Simulation summary

crystal, space group, case, method, remark, result
Mo5Ti2Ta2, Fmm2, -, EAM (force field), -, G_Hill 88.85 GPa; Young's modulus (Voigt–Reuss–Hill average) 232.9 GPa; maximum zone-centre phonon frequency ω_max of the modelled cell 269.6 1/cm; mixing energy relative to Ti4Mo5 and Ta4Mo5 in the Fmmm structure 33.19 meV/atom; Voigt-Reuss-Hill Poisson ratio ν_VRH 0.310; aggregate compressional wave velocity V_P 5.543 km s⁻¹
Al7Ti6, R-3m, "neutral Al vacancy (6-fold site), calculated in a cell of 52 atoms", HSE06, -, electronic DOS in a window of about ±0.4 eV centered on the Fermi energy 0.478 states/eV per atom
Ba2IrO4, I4/mmm, "(001) surface, 13.2 Å film", PBEsol, -, electronic DOS in a window of about ±0.2 eV centered on the Fermi energy 0.519 states/eV per atom
Zr2ZnN, P63/mmc, "B substituting for N, 12.5% B", r2SCAN, -, electronic DOS in a window of about ±0.4 eV centered on the Fermi energy 0.521 states/eV per atom
Ni5CoTi6, C2/m, -, r2SCAN, -, electronic DOS in a window of about ±0.4 eV centered on the Fermi energy 0.834 states/eV per atom
GaRu3Sc4, R-3m, -, rMS-RPBEl, doubtful: it includes the strain energy of another functional's geometry, E_form -0.57 eV atom⁻¹
CuRaB2O5, C2, -, RS-DDH, doubtful, calculated maximum gap around the Fermi energy 4.575 eV
(101)-oriented Ga3NbZr4 surface, I4/mcm, slab thickness = 9.4 Å, PET-OMat-S (machine-learned potential), -, surface formation energy 1.67 J/m²